{"compound": "InAl3P2Sb2", "space_group": "Cm", "method": "DFT-HSE06", "theoretical band gap [eV]": 1.3}
{"compound": "ScGaAl3N5", "space_group": "Imm2", "method": "DFT-PBEsol", "theoretical band gap [eV]": 2.5}
{"compound": "IrLu", "space_group": "P6_3/mmc", "system": "+2.4% uniaxial strain along [0001], other dimensions held", "method": "HSE12s", "theoretical band gap [eV]": 0.0}
{"compound": "Al2CuAg", "space_group": "Cmme", "system": "on the lattice of IrCuAl2", "method": "DFT-r2SCAN", "theoretical band gap [eV]": 0.0}